Crystal & Space group & System & Method & Result \\
\hline
NiRu6Al & #123 & in the unit cell of NiCu6Al & GGA-PBEsol & density of states within about 0.2 eV of the Fermi level 1.079 states/eV per atom; shear modulus (Hill average) 167.2 GPa; Young's modulus (Hill average) 452.3 GPa; elastic constant C11 645.5 GPa; elastic constant C12 396.2 GPa; elastic constant C13 477.4 GPa \\
Ti5Ta & #189 & - & WC & density of states within about 0.2 eV of the Fermi level 1.508 states/eV per atom \\